Simulation summary

Compound	Space group	System	Method	Remark	Substitution energy [eV]
monoclinic SrMgAu2Ge2	C2/m, No. 12	substitutional Cu impurity at the Au site (Cu_Au), on 1 of 8 sublattice sites	HSE06 hybrid DFT	doubtful	0.5
tetragonal Sc2AuAg3	P4mm, No. 99	substitutional Zr impurity at the Sc site (Zr_Sc) (next to 9 Ag and 1 Au), on 1 of 8 sublattice sites	r2SCAN+SOC	doubtful: it includes the strain energy of another functional's geometry	0.7
HfZr3P4	Pm-3m	As substituting for P (next to 2 Hf and 4 Zr), 1 in 16	DFT (PBEsol)	-	0.6
monoclinic In4GaAl3N8	Pm, No. 6	substitutional Cd impurity at the In site (Cd_In) (site 2 of 4), on 1 of 8 sublattice sites	DFT-LDA	doubtful: it includes the strain energy of another functional's geometry	2.2